Computed values

Within PBEsol, Hg<sub>4</sub>Zn<sub>2</sub>Se<sub>2</sub>STe<sub>3</sub> (Pm) is found to have a mixing enthalpy with respect to Pm Hg<sub>4</sub>Zn<sub>2</sub>Se<sub>3</sub>Te<sub>3</sub> and Pm Hg<sub>4</sub>Zn<sub>2</sub>S<sub>3</sub>Te<sub>3</sub> of -0.253 meV/atom.
A neutral zinc-site vacancy in rhombohedral ZnIn<sub>2</sub>S<sub>4</sub> (28-atom supercell) was studied in PBE+D3(BJ), where its mean outward relaxation of the nearest neighbours around the defect equals 0.139 Å and its maximum host-atom displacement equals 0.214 Å.
The (0001) surface of TaGe2 (P6222) (11.2 Å film) was studied in PBE (remark: doubtful: it includes the strain energy of another functional's geometry), where its surface formation energy equals 1.7 J/m².
Within PBEsol, Al<sub>2</sub>Ga<sub>3</sub>BN<sub>6</sub> (P3m1) is found to have a cell volume per atom of 10 A^3/atom.
The (11-20) surface plane of InGaNAs (R3m) (film 3.6 angstroms in thickness) was studied in r²SCAN, where its surface formation energy equals 0.0 J/m².
Within PBE+U, olivine LiFeAsO<sub>4</sub> (remark: not the ground state) is found to have a magnetic moment per atom of 0.6 μB per atom.
A neutral yttrium-site vacancy in YSc<sub>2</sub>N<sub>3</sub> (P-3m1) (24-atom supercell, elemental reference states) was studied in PBEsol, where its formation energy equals 8.7 eV.
RbAgHfTe<sub>3</sub> (P2<sub>1</sub>/m) was studied in PBE, where its formation energy per atom equals -0.8 eV/atom.
Within PBE, the (11-20) surface plane of MgSiN<sub>2</sub> (P3m1) (film 7.8 angstroms in thickness) is found to have a surface formation energy of 0.9 J/m².
Within r²SCAN, BeZn<sub>2</sub>S<sub>3</sub> (P3m1) is found to have a cell volume per atom of 18 A^3/atom.
A titanium-for-zirconium substitution in ZrAl<sub>3</sub> (C2/m) (substituted fraction x = 1/8) was studied in r²SCAN, where its unit-cell edge length a equals 5.635 Å, its cell length b equals 5.636 Å, its cell length c equals 9.032 Å, its ⟨d<sub>NN</sub>⟩ (dopant site, 12-fold coordination) equals 2.855 Å and its volume change per atom equals -1.178 %.
A neutral zinc-site vacancy (next to 3 S and 1 Se) in HgZnSSe (P3m1) (32-atom supercell, elemental reference states) was studied in PBE (remark: doubtful: it includes the strain energy of another functional's geometry), where its formation energy equals 3.0 eV.